| Compound | Case | Method | Average Ni–NH3 bond length [Å] | Average Ni–O distance to the coordinated water molecules [Å] | Number of solute–H···OH₂ hydrogen bonds to the outer waters | Hydrogen-bond number N_HB (donor: outer waters, acceptor: solute) |
|---|---|---|---|---|---|---|
| [Ni(NH3)2(H2O)4]³⁺ dissolved in water | octahedral coordination, spin doublet | B3LYP-D4/C-PCM with 12 explicit outer waters | 1.925 | 2.038 | 13 | 3 |